Calculated properties

When the initial uptake of MoCl5 after the inhibitor ethanol (100 Pa; a full layer wherever it stays) on bare TiN(100) versus amorphous SiO2 with 4.1 OH per nm² (precursor at 10 Pa) is calculated with transition-state theory on optB88-vdW//r2SCAN+rVV10 (no better than guessing on published processes) (remark: r2SCAN+rVV10 missed its lab check on sticking probabilities; first steps on ideal surfaces, not a film's selectivity; one patch of a glass that a learned potential made; the limits are for a further step that takes 1 s or no time; the slab has a lower form; this approach missed its lab check on selectivity; uptake on TiN(100) is rough), the lower limit of log10 of the uptake rate on TiN(100) over that on SiO2 at 250 °C is -6.5 and the upper-bound log10 uptake-rate ratio TiN(100)/SiO2 at 250 °C is 0.0.